PBE gives the (11-20) surface of Sr2F3Cl (R3m) (8.3 Å film) an average distance from each atom to its closest neighbor of 2.458 angstrom, a slab thickness d between the centres of the outermost atoms of 6.893 angstrom and a shortest interatomic distance of 2.306 angstrom.

rVV10 gives an isolated sheet of rhombohedral Bi1 Ge1 Sb1 Te4 (R3m) (1-layer-thick film) an average distance from each atom to its closest neighbor of 3.036 angstrom, a thickness excluding van der Waals radii of 11.44 angstrom and a length of lattice vector a of 4.338 angstrom.

rev-vdW-DF2 gives a sheet of AuTlI4 (P21/c) (2 layers) an average distance from each atom to its closest neighbor of 2.809 angstrom, a thickness excluding van der Waals radii of 10.30 angstrom and an average interlayer spacing of 6.470 angstrom.

PBEsol predicts that the (110) surface of NbCoPb (F-43m) (10.6 Å film) has an average distance from each atom to its closest neighbor of 2.493 angstrom, a slab thickness d between the centres of the outermost atoms of 9.089 angstrom and a shortest interatomic distance of 2.353 angstrom.

PBE predicts that the (100) surface of MoCo2B4 (Immm) (7.6 Å film) has an average distance from each atom to its closest neighbor of 1.919 angstrom, a slab thickness d between the centres of the outermost atoms of 6.085 angstrom and a shortest interatomic distance of 1.716 angstrom.

PBEsol predicts that the (010) surface of MgFeF4 (Cmmm) (13.7 Å film) has an average distance from each atom to its closest neighbor of 1.981 angstrom, a slab thickness d between the centres of the outermost atoms of 13.20 angstrom and a shortest interatomic distance of 1.907 angstrom.

PBE gives the (110) surface of chalcopyrite AgGaS2 (I-42d) (4.1 Å film) an average distance from each atom to its closest neighbor of 2.285 angstrom, a slab thickness d between the centres of the outermost atoms of 3.134 angstrom and a shortest interatomic distance of 2.220 angstrom.

r2SCAN predicts that an isolated sheet of Hf3 S3 Se5 Zr1 has an average distance from each atom to its closest neighbor of 2.596 angstrom, a thickness excluding van der Waals radii of 3.211 angstrom, a length of lattice vector a of 3.729 angstrom, a lattice constant b of 12.91 angstrom, a mean bond length at the S site for 3-fold coordination of 2.549 angstrom and a mean bond length at the Se site for 3-fold coordination of 2.676 angstrom.

PBE gives tetragonal Al3 In1(100) surface (I4/mmm) (t_film = 6.3 Å) an average distance from each atom to its closest neighbor of 2.952 angstrom, a slab thickness d between the centres of the outermost atoms of 5.058 angstrom and a shortest interatomic distance of 2.875 angstrom.

PBEsol gives cubic Fe(001) surface (Fm-3m) (t_film = 13.6 Å) (remark: doubtful) an average distance from each atom to its closest neighbor of 2.346 angstrom, a slab thickness d between the centres of the outermost atoms of 11.76 angstrom and a shortest interatomic distance of 2.326 angstrom.

PBEsol predicts that α-quartz SiO2(0001) surface (P3221) (t_film = 7.3 Å) has an average distance from each atom to its closest neighbor of 1.587 angstrom, a slab thickness d between the centres of the outermost atoms of 6.448 angstrom and a shortest interatomic distance of 1.520 angstrom.

PBE predicts that orthorhombic Ca2 O4 Pb1(010) surface (Pbam) (t_film = 5.0 Å) has an average distance from each atom to its closest neighbor of 2.194 angstrom, a slab thickness d between the centres of the outermost atoms of 3.689 angstrom and a shortest interatomic distance of 2.155 angstrom.